Q: What does LDA give for Hf3Ti2SiC6 [P31m] (remark: doubtful: the cell and its end members may not have kept one structure)?
A: The mixing energy relative to HfSiC2 and HfTiC2 in the P3m1 structure is 42.86 meV/atom.